First-principles data

| compound | symmetry | method | energy of mixing ΔE_mix (reference states: SnTe and GeTe, both in space group Fm3̄m) [meV atom⁻¹] | G_Hill [GPa] | Hill-averaged Young's modulus [GPa] |
|---|---|---|---|---|---|
| SnGeTe₂ | P4/mmm, no. 123 | DFT-PBE | 33.46 | 35.07 | 83.51 |